Simulation summary

harmonic transition-state theory on rev-vdW-DF2 predicts that the reaction Ir(C2H4)2(Cp)* → Ir(C2H4)(Cp)* + C2H4* on Ir(211) (remark: this method missed its lab check on barriers; an adsorbate's ring lies on the surface, and has nearly left its metal; it probably has a faster way to split; only an estimate, as no saddle converged; further bonds break past the saddle) has a log10 of the forward rate constant in s⁻¹ (200 °C) of 9.5, a log10 of the forward rate constant in s⁻¹ (300 °C) of 10.1, a log10 of the forward rate constant in s⁻¹ (400 °C) of 10.5 and a log10 of the backward rate constant in s⁻¹ (300 °C, per site at unit coverages) of 6.3.

harmonic transition-state theory on optB88-vdW//rev-vdW-DF2 gives the surface reaction MoO2Cl2_ad → MoO2Cl_ad + Cl_ad on Si-terminated Mo3Si(110) in the presence of 14.8 coadsorbed H per nm² (lateral cell area: 1.35 nm²) (remark: the same calculation in rev-vdW-DF2 missed its lab check on clean surfaces' barriers; the layer rearranges into a higher form than its reference, and a lower one may exist; an adsorbed state may be short-lived; may be too fast, as any rise to the separated fragments isn't counted) a log10 of the forward rate constant in s⁻¹ (200 °C) of 7.7, a log10 of the forward rate constant in s⁻¹ (300 °C) of 8.6 and a log10 of the forward rate constant in s⁻¹ (400 °C) of 9.3.

harmonic transition-state theory on rev-vdW-DF2 gives Mo(PF3)6* dissociation into Mo(PF3)5* and PF3* on H-precovered Mo(110) (4.6 H/nm²) (lateral cell area: 1.75 nm²) (remark: this method missed its lab check on clean surfaces' barriers; a ligand is bound by another atom than usual; only an estimate, as no saddle converged; may be too fast, as any rise to the separated fragments isn't counted) a log10 of the forward rate constant in s⁻¹ (200 °C) of 9.1, a log10 of the forward rate constant in s⁻¹ (300 °C) of 9.6 and a log10 of the forward rate constant in s⁻¹ (400 °C) of 9.9.

harmonic transition-state theory on RPBE//rev-vdW-DF2 gives the reaction CH3CH(CH3)OH* → CH3CH(CH3)O* + H* on Ru(0001) precovered with 1.3 cod per nm² (1.59 nm² cell, cod: 1,5-cyclooctadiene) (remark: may be too fast, as any rise to the separated fragments isn't counted; the reactant is unbound in this method, so this means little) a log10 of the forward rate constant in s⁻¹ (200 °C) of 7.9, a log10 of the forward rate constant in s⁻¹ (300 °C) of 8.8 and a log10 of the forward rate constant in s⁻¹ (400 °C) of 9.4.

harmonic transition-state theory on optB88-vdW//rev-vdW-DF2 predicts that the reaction CHNH* → CH* + NH* on Al-terminated D023-ZrAl3(110) (remark: the same calculation in rev-vdW-DF2 missed its lab check on barriers) has a log10 of the forward rate constant in s⁻¹ (200 °C) of 6.4, a log10 of the forward rate constant in s⁻¹ (300 °C) of 7.7, a log10 of the forward rate constant in s⁻¹ (400 °C) of 8.5 and a log10 of the backward rate constant in s⁻¹ (300 °C, per site at unit coverages) of -3.0.

harmonic transition-state theory on RPBE//rev-vdW-DF2 gives the reaction Rh(MeCp)* → Rh(cyclo[C(CH2)CHCHCHCH])* + H* on Rh(100) (remark: a ligand is bound by another atom than usual; an adsorbate's ring lies on the surface, and has nearly left its metal; the barrier may be too low, as DFT didn't follow the whole path) a log10 of the forward rate constant in s⁻¹ (200 °C) of 8.4, a log10 of the forward rate constant in s⁻¹ (300 °C) of 9.2 and a log10 of the forward rate constant in s⁻¹ (400 °C) of 9.8.

harmonic transition-state theory on rev-vdW-DF2 gives CH2C(a) → CHC(a) + H(a) on RuAl(110)-Al/Ru (remark: this method missed its lab check on barriers) a log10 of the forward rate constant in s⁻¹ (200 °C) of 6.5, a log10 of the forward rate constant in s⁻¹ (300 °C) of 7.8, a log10 of the forward rate constant in s⁻¹ (400 °C) of 8.6 and a log10 of the backward rate constant in s⁻¹ (300 °C, per site at unit coverages) of 6.6.

harmonic transition-state theory on RPBE//rev-vdW-DF2 predicts that the reaction Cu(hfac)(cod)* → Cu(cyclo[CCH2CH2CHCHCH2CH2CH])(hfac)* + H* on Al-terminated θ-CuAl2(001) precovered with 15.9 Al per nm² (1.83 nm² cell, cod: 1,5-cyclooctadiene, hfac: hexafluoroacetylacetonate) (remark: the surface itself rearranges; may be too fast, as any rise to the separated fragments isn't counted) has a log10 of the forward rate constant in s⁻¹ (200 °C) of -6.2, a log10 of the forward rate constant in s⁻¹ (300 °C) of -3.0, a log10 of the forward rate constant in s⁻¹ (400 °C) of -0.7 and a log10 of the reaction probability per collision from the gas (300 °C) of -14.6.